Calculated properties

Q: What does CHGNet 0.3.0 (machine-learned potential) give for monoclinic AgFeO4Pd2 (C2/m) (under biaxial strain of -3% in the (001) plane)?
A: The energy relative to the unstrained cell is 9.920 meV/atom and the mean in-plane stress, positive in tension is -3.640 GPa.